Simulation summary

r2SCAN gives Hf2CS MAX phase [P63/mmc] a resistivity at 300 K of 15 μΩ cm.

r2SCAN predicts that SrNiGe3 [I4mm] has a resistivity at 300 K of 20 μΩ cm.

PBEsol gives TaRe2Al [Fm-3m] a resistivity at 300 K of 11 μΩ cm.

PBEsol gives Zr4C3N [No. 221] a resistivity at 300 K of 17 μΩ cm.

PBEsol predicts that full-Heusler ScNi2In has a resistivity at 300 K of 14 μΩ cm.

r2SCAN predicts that Ni3Pd3Ge2As [No. 189] has a resistivity at 300 K of 14 μΩ cm.

r2SCAN gives Y3V2N6 [I4/mmm] a resistivity at 300 K of 58 μΩ cm.

PBEsol predicts that LiHgBi [No. 216] has a resistivity at 300 K of 16 μΩ cm.

PBEsol predicts that Li2ZnGe [No. 194] has a resistivity at 300 K of 22 μΩ cm.

r2SCAN predicts that MgPt2Be [P4/mmm] has a resistivity at 300 K of 4 μΩ cm.

r2SCAN predicts that Sc2PBr2 [P-3m1] has a resistivity at 300 K of 28 μΩ cm.

PBEsol gives Ta2AlC MAX phase [P63/mmc] a resistivity at 300 K of 13 μΩ cm. As measured, it has a resistivity of 25.6 μΩ cm (ceramic).